{"compound": "SnSiO₄", "space_group": "P2₁2₁2, #18", "method": "PBEsol", "elastic Debye temperature [K]": 691.3}
{"compound": "InGa₃Al₂As₆", "space_group": "C2, #5", "method": "PBE", "lattice constant a [Å]": 13.00, "lattice constant b [Å]": 5.818, "lattice constant c [Å]": 8.242, "density [g/cm³]": 4.644, "mean distance to the nearest neighbour [Å]": 2.501, "β of the conventional cell [°]": 108.3}
{"compound": "GeC₇", "space_group": "P4̄3m, #215", "method": "HSE06@PBE", "theoretical band gap [eV]": 3.46}
{"compound": "In3Al3N5P", "space_group": "P3m1", "system": "-0.75% biaxial strain in the (0001) plane", "method": "r2SCAN", "strain normal to the (0001) plane [%]": 0.461}